First-principles data

beta-NiGa was studied in PBEsol+DMFT, where its maximum long-time d-shell magnetic moment in the paramagnetic phase equals 0.039 μ_B, its largest instantaneous d-electron local moment equals 0.955 μ_B and its mass enhancement factor equals 1.194.

Within PBEsol+DMFT, CaCoAuSiGe (space group Imm2) (1 + 1 superlattice) is found to have a maximum long-time d-shell magnetic moment in the paramagnetic phase of 0.678 μ_B, a largest instantaneous d-electron local moment of 1.488 μ_B and a mass enhancement factor of 2.006.

Within PBEsol+DMFT, monoclinic CrIrNi (space group #11) is found to have a maximum long-time d-shell magnetic moment in the paramagnetic phase of 0.303 μ_B, a largest instantaneous d-electron local moment of 2.066 μ_B and a mass enhancement factor of 1.307.

ε-titanium monoxide was studied in PBEsol+DMFT, where its maximum long-time d-shell magnetic moment in the paramagnetic phase equals 0.016 μ_B, its largest instantaneous d-electron local moment equals 1.475 μ_B and its mass enhancement factor equals 1.220.

Within PBEsol+DMFT, hexagonal MoRuCo (space group #194) is found to have a maximum long-time d-shell magnetic moment in the paramagnetic phase of 0.147 μ_B, a largest instantaneous d-electron local moment of 1.774 μ_B and a mass enhancement factor of 1.257.

Within PBEsol+DMFT, Ti2CoSb (space group P21/m) is found to have a maximum long-time d-shell magnetic moment in the paramagnetic phase of 0.148 μ_B, a largest instantaneous d-electron local moment of 1.644 μ_B and a mass enhancement factor of 1.242.

1T-niobium diselenide was studied in PBEsol+DMFT, where its maximum long-time d-shell magnetic moment in the paramagnetic phase equals 0.171 μ_B, its largest instantaneous d-electron local moment equals 1.707 μ_B and its mass enhancement factor equals 1.122.

tetragonal MnCoFe₂ (space group #123) (1:1 superlattice) was studied in PBEsol+DMFT, where its maximum long-time d-shell magnetic moment in the paramagnetic phase equals 1.759 μ_B and its largest instantaneous d-electron local moment equals 2.527 μ_B.

Within PBEsol+DMFT, orthorhombic NbNi₂ (space group #71) is found to have a maximum long-time d-shell magnetic moment in the paramagnetic phase of 0.074 μ_B, a largest instantaneous d-electron local moment of 1.750 μ_B and a mass enhancement factor of 1.311.

tetragonal FeNi₂W (space group #123) was studied in PBEsol+DMFT, where its maximum long-time d-shell magnetic moment in the paramagnetic phase equals 0.146 μ_B, its largest instantaneous d-electron local moment equals 1.768 μ_B and its mass enhancement factor equals 1.246.

Within PBEsol+DMFT, tetragonal LaRh₂Si₂O (space group #139) is found to have a maximum long-time d-shell magnetic moment in the paramagnetic phase of 0.000 μ_B, a largest instantaneous d-electron local moment of 1.159 μ_B and a mass enhancement factor of 1.031.

Within PBEsol+DMFT, cubic Co₂LiGe (space group #225) is found to have a maximum long-time d-shell magnetic moment in the paramagnetic phase of 0.155 μ_B, a largest instantaneous d-electron local moment of 1.363 μ_B and a mass enhancement factor of 1.474.

tetragonal Mn₂Fe₄SnSi (space group #129) (2:2 superlattice) was studied in PBEsol+DMFT, where its maximum long-time d-shell magnetic moment in the paramagnetic phase equals 2.991 μ_B and its largest instantaneous d-electron local moment equals 3.264 μ_B.

Within PBEsol+DMFT, monoclinic Na₂RhSbSe₄ (space group #10) (1:1 superlattice) is found to have a maximum long-time d-shell magnetic moment in the paramagnetic phase of 0.043 μ_B, a largest instantaneous d-electron local moment of 1.163 μ_B and a mass enhancement factor of 1.045.

Within PBEsol+DMFT, orthorhombic PdB (space group #62) is found to have a maximum long-time d-shell magnetic moment in the paramagnetic phase of 0.000 μ_B, a largest instantaneous d-electron local moment of 0.865 μ_B and a mass enhancement factor of 1.033.

Within PBEsol+DMFT, Mn4Co2SnSi (space group P-4m2) (2 + 2 superlattice) is found to have a maximum long-time d-shell magnetic moment in the paramagnetic phase of 3.024 μ_B and a largest instantaneous d-electron local moment of 3.292 μ_B.

Within PBEsol+DMFT, tetragonal FeMoCoPt (space group #129) (1:1 superlattice) is found to have a maximum long-time d-shell magnetic moment in the paramagnetic phase of 2.351 μ_B and a largest instantaneous d-electron local moment of 2.676 μ_B.

orthorhombic WFe₃ (space group #63) was studied in PBEsol+DMFT, where its maximum long-time d-shell magnetic moment in the paramagnetic phase equals 2.117 μ_B and its largest instantaneous d-electron local moment equals 2.519 μ_B.

Within PBEsol+DMFT, orthorhombic Ni₂CuSn (space group #38) is found to have a maximum long-time d-shell magnetic moment in the paramagnetic phase of 0.082 μ_B, a largest instantaneous d-electron local moment of 0.973 μ_B and a mass enhancement factor of 1.383.

tetragonal Y₃Ru₂Cd (space group #123) was studied in PBEsol+DMFT, where its maximum long-time d-shell magnetic moment in the paramagnetic phase equals 0.064 μ_B, its largest instantaneous d-electron local moment equals 1.450 μ_B and its mass enhancement factor equals 1.060.

Within PBEsol+DMFT, orthorhombic TaCoPtAl (space group #51) is found to have a maximum long-time d-shell magnetic moment in the paramagnetic phase of 0.267 μ_B, a largest instantaneous d-electron local moment of 1.487 μ_B and a mass enhancement factor of 1.250.

rhombohedral nickel carbide was studied in PBEsol+DMFT, where its maximum long-time d-shell magnetic moment in the paramagnetic phase equals 0.061 μ_B, its largest instantaneous d-electron local moment equals 1.051 μ_B and its mass enhancement factor equals 1.356.

tetragonal RhNi₃ (space group #139) was studied in PBEsol+DMFT, where its maximum long-time d-shell magnetic moment in the paramagnetic phase equals 0.255 μ_B, its largest instantaneous d-electron local moment equals 1.233 μ_B and its mass enhancement factor equals 1.778.

Within PBEsol+DMFT, BaWNiAs2 (space group I-4m2) is found to have a maximum long-time d-shell magnetic moment in the paramagnetic phase of 0.046 μ_B, a largest instantaneous d-electron local moment of 0.983 μ_B and a mass enhancement factor of 1.053.

rhombohedral perovskite LaCuO₃ was studied in PBEsol+DMFT, where its maximum long-time d-shell magnetic moment in the paramagnetic phase equals 0.107 μ_B, its largest instantaneous d-electron local moment equals 0.942 μ_B and its mass enhancement factor equals 1.319.

tetragonal Ta₂MoWN₂ (space group #99) (1:1 superlattice) was studied in PBEsol+DMFT, where its maximum long-time d-shell magnetic moment in the paramagnetic phase equals 0.059 μ_B, its largest instantaneous d-electron local moment equals 1.690 μ_B and its mass enhancement factor equals 1.022.

cubic MnRh (space group #221) was studied in PBEsol+DMFT, where its maximum long-time d-shell magnetic moment in the paramagnetic phase equals 3.730 μ_B and its largest instantaneous d-electron local moment equals 3.870 μ_B.

Within PBEsol+DMFT, tetragonal LaRhBN (space group #129) is found to have a maximum long-time d-shell magnetic moment in the paramagnetic phase of 0.025 μ_B, a largest instantaneous d-electron local moment of 1.222 μ_B and a mass enhancement factor of 1.024.

orthorhombic CsTlNiSe₂ (space group #44) was studied in PBEsol+DMFT, where its maximum long-time d-shell magnetic moment in the paramagnetic phase equals 0.035 μ_B and its largest instantaneous d-electron local moment equals 0.967 μ_B.

Mo2AsP (space group Pmm2) (3 + 3 superlattice) was studied in PBEsol+DMFT, where its maximum long-time d-shell magnetic moment in the paramagnetic phase equals 0.089 μ_B, its largest instantaneous d-electron local moment equals 1.743 μ_B and its mass enhancement factor equals 1.104.

Within PBEsol+DMFT, orthorhombic NbPt (space group #51) is found to have a maximum long-time d-shell magnetic moment in the paramagnetic phase of 0.181 μ_B, a largest instantaneous d-electron local moment of 1.743 μ_B and a mass enhancement factor of 1.128.

Within PBEsol+DMFT, V6GaNi (space group P-4m2) (2 + 2 superlattice) is found to have a maximum long-time d-shell magnetic moment in the paramagnetic phase of 0.368 μ_B, a largest instantaneous d-electron local moment of 1.937 μ_B and a mass enhancement factor of 1.374.